Formula, System, Theory, Remark, "Common logarithm of the net per-site reaction rate in s⁻¹ at 150 °C, competition from other reactions ignored", "Common logarithm of the net per-site reaction rate in s⁻¹ at 250 °C, competition from other reactions ignored", "Common logarithm of the net per-site reaction rate in s⁻¹ at 350 °C, competition from other reactions ignored"
amorphous SiO2 with 4.1 OH per nm², "reaction O-H* + AlMe2(OiPr) → O-AlMe(OiPr)* + CH4 (AlMe2(OiPr) = isopropoxodimethylaluminium) at a full inhibitor layer of bis(dimethylamino)dimethylsilane (bound by SiMe2(NMe2)2 + H* → SiC4H12N* + C2H7N; 2.1 per nm²), 1.45 nm² cell, gas at 10 Pa", transition-state theory on optB88-vdW//r2SCAN+rVV10, not checked against measurements; one patch of a glass that a learned potential made; the slab has a lower form; with estimated vibrations, -0.7, -0.8, -1.1